DFT results

Hg2SnS2Te (P3m1) | r2SCAN | density of states within about 0.2 eV of the Fermi level: 0.250 states/eV per atom
IrMn (P4/mmm) | PBEsol | bulk modulus: 266 GPa